DFT results

rev-vdW-DF2//r2SCAN+rVV10 run on β-Si₃N₄(0001) surface with 6.0 NH₂/nm² and 6.0 NH/nm², reaction N-H* + SnMe4 → N-SnMe3* + CH4 (first ligand exchange), 1.50 nm² supercell (remark: not checked against measurements) finished: ΔE_ads of the pre-reaction complex (negative when bound) = -0.43 eV, E_rxn (non-interacting reactants to non-interacting products) = -0.60 eV, reaction energy from isolated reactants to adsorbed products (before desorption) = -0.75 eV, energy change on desorption of the product molecule (adsorbed → gas) = 0.15 eV
rev-vdW-DF2//r2SCAN+rVV10 run on α-cristobalite SiO2(101) with 4.9 NH2 per nm², etch step (*O)2SiF2 + HCl(g) → (*O)SiClF2 + *OH (HCl breaking the Si-O back bond; once the site has reacted with 1 HF), 1.63 nm² cell (remark: not checked against measurements; a proton is already shared or passed in the adsorbed state; the surface is metastable, as it has a lower form) finished: ΔE_ads prior to reaction (< 0 when bound) = -0.65 eV